{"formula": "monoclinic ordered W0.5Mo0.5SSe", "sg": "Pm, no. 6", "case": "selenium-site antimony (site 1 of 4), 1 of 8 replaced", "xc": "HSE06 hybrid DFT", "remark": "doubtful", "M_tot per cell [μB]": 0.000, "largest local spin magnetic moment μ_spin [μB]": 0.000}
{"formula": "Pt2SnS6", "case": "sulfur-site bromine (next to 1 Pt and 2 Sn) in a sheet, 1 of 18 replaced", "xc": "DFT (PBEsol)", "M_tot per cell [μB]": 1, "largest local spin magnetic moment μ_spin [μB]": 0.359}
{"formula": "tetragonal SnZrBa2O6", "sg": "I4/m, no. 87", "case": "neutral copper in an interstitial position, 30-atom host supercell", "xc": "LAK", "remark": "doubtful: the moment doesn't fit the electron count, so bands are partly filled on this k-mesh", "M_tot per cell [μB]": 0.556, "largest local spin magnetic moment μ_spin [μB]": 0.146}
{"formula": "monoclinic LaKC4", "sg": "C2, no. 5", "case": "neutral carbon vacancy defect (5-fold site), 24-atom host supercell", "xc": "DFT (PBEsol)", "M_tot per cell [μB]": 2}